PBEsol predicts that the point defect As(Ge) (site 1 of 2) in Ge₃Si₅ (I4̄2m, #121) (site fraction 1/24) (remark: doubtful) has a substitution energy of 0.37 eV. OFR2 gives the (110) surface of WVO4 (I41md) (9.4 Å film) a work function of 5.10 eV. r2SCAN predicts that the neutral point defect Vac(Fe) (next to 4 Co and 4 Fe) in intermetallic Fe₃Co₂ (I4/mmm, #139) (25-atom simulation cell, Fe-rich chemical potentials) has a formation energy of 2.54 eV. PBEsol predicts that Ba3SrPt3 (R-3) has an elastic constant C33 of 62.87 GPa, an elastic constant C44 of 14.15 GPa, a Poisson's ratio (Hill average) of 0.318, a longitudinal speed of sound in a polycrystal of 2.627 km/s, a transverse speed of sound in a polycrystal of 1.359 km/s and an elastic Debye temperature of 142.1 K. r²SCAN+D4 predicts that the La₆SbBi₅ (010) surface (C2/m, #12) (20.8-Å-thick slab) has a density of states within about 0.2 eV of the Fermi level of 0.185 states/eV per atom. r2SCAN predicts that the neutral point defect Vac(In) (site 1 of 2) in calcium indium lead bromide (CaIn₂PbBr₆) (R3, #146) (supercell size: 30 atoms) has a theoretical widest gap near the Fermi level of 1.964 eV and a theoretical gap between filled and empty levels of 0.529 eV. r2SCAN gives Sn₅Si₂Ge₇ (R3m, #160) a lattice constant a of 4.212 Å and a lattice constant c of 72.74 Å. HISS predicts that the point defect Pt(Pd) in a sheet of palladium fluoride (PdF₄) (site fraction 1/4) has a theoretical gap between filled and empty levels of 1.682 eV. BEEF-vdW gives intermetallic MnFe₄ (P1̄, #2) a net magnetic moment of 1.88 μB/atom. PBEsol predicts that the rutile TiO₂ (110) surface (13.0-Å-thick slab) has an electron affinity of 5.32 eV. Experiment gives TiO2 (rutile, P42/mnm) an electron affinity of 3.9 eV (approximate). r2SCAN predicts that the point defect Sc(Ti) in intermetallic ZrTi₄ (C2/m, #12) (site fraction 1/24) has a density of states within about 0.4 eV of the Fermi level of 1.454 states/eV per atom. r²SCAN-L gives the point defect Zr(V) in magnesium vanadium oxide (MgVO₂) (I4₁/amd, #141) (site fraction 1/8) a net spin moment of the cell of 1 μB and a largest spin moment on one atom of 2.494 μB. r2SCAN gives scandium tantalum niobium carbide (Sc₃Ta₂NbC₆) (C2/m, #12) a volume of 11.7 Å³/atom. vdW-DF2 predicts that the neutral point defect Va(Nb) (next to 13 Nb and 1 V) in intermetallic Nb₇V (I4/mmm, #139) (32-atom simulation cell, V-rich chemical potentials) (remark: doubtful: it includes the strain energy of another functional's geometry) has a formation energy of 1.76 eV. OFR2 predicts that intermetallic MgTi₂Pt₂ (P4/mbm, #127) has a density of states within about 0.2 eV of the Fermi level of 0.563 states/eV per atom. PBEsol gives the (001) surface plane of magnesium vanadium sulfide (MgV₄S₈) (F4̄3m, #216) (9.7-Å-thick slab) a surface energy of 0.35 J/m2.